C$_{10}$H$_{18}$O$_{4}$Sn$_{2}$ [P$\bar{1}$] by r²SCAN+rVV10 => in-plane electron mass 41 mₑ, electron density-of-states effective mass 14 mₑ, N$_{c}$ at room temperature 1.4e+21 cm^-3, CB1–CB2 separation 0.00 eV, effective mass of holes 3.8 mₑ, hole effective mass parallel to the layers 2.6 mₑ
SrZn$_{2}$AsN [Cmcm] by r²SCAN => stiffness matrix element C$_{11}$ 152 GPa, stiffness matrix element C$_{12}$ 29.5 GPa, stiffness matrix element C$_{13}$ 51.7 GPa, stiffness matrix element C$_{22}$ 162 GPa, stiffness matrix element C$_{23}$ 44.0 GPa, stiffness matrix element C$_{33}$ 131 GPa
AlN [P42/mnm] by HSE06 => theoretical E$_{g}$ 5.20 eV [experiment: AlN (2H, P63mc): band gap 6.2 eV (direct)]
C12H8N2NaO8P [P-1] by HSE06 => theoretical min. direct gap 3.54 eV, theoretical E$_{g}$^SOC 3.51 eV
intermetallic Sc$_{2}$NiAl [P4/mmm] by r²SCAN => R(450 nm) 49 %, R(550 nm) 46 %, R(633 nm) 49 %, R(650 nm) 48 %
TaSeS [R3m] by r²SCAN+rVV10 => electronic density of states N(E$_{F}$) with SO coupling 0.56 per eV per atom
intermetallic Sc$_{2}$RuGa$_{8}$ [P4/mmm] by r²SCAN => L* 82, CIELAB a* -1, CIE 1976 b* coordinate 1, C* 1
K2PbNb2O7 [I4/mmm] by r²SCAN => n(K 3p) per atom summed over filled states 6.0, band center ε_3p − E$_{VBM}$ of occupied K states -12.11 eV, n(Pb 6s) per atom summed over filled states 1.9, band center ε_6s − E$_{VBM}$ of occupied Pb states -5.49 eV, n(Pb 6p) per atom summed over filled states 0.8, band center ε_6p − E$_{VBM}$ of occupied Pb states -3.21 eV
Rb2LiTiCl6 [C2/m] by r²SCAN+U+rVV10 shifted to the HSE06 gap => refractive index in the long-wavelength limit 1.74, high-frequency dielectric constant ε$_{∞}$ 3.04, index of refraction at 589 nm 1.78, long-wavelength birefringence 0.026, double refraction for 589 nm light 0.031, Abbe no. 30
Nb2SeSBr2 [Imm2] by r²SCAN => closest Nb–S contact distance 2.37 Å, closest Nb–Se contact distance 2.52 Å, closest Nb–Br contact distance 2.81 Å
silver indium aluminum selenide (AgIn$_{4}$AlSe$_{8}$) [P$\bar{4}$2m] by r²SCAN+rVV10 => compression modulus 34 GPa
magnesium cobalt manganese oxide (MgCo$_{2}$Mn$_{4}$O$_{12}$) [C2] by r²SCAN+U+rVV10 => m$_{e}$* 2.10 mₑ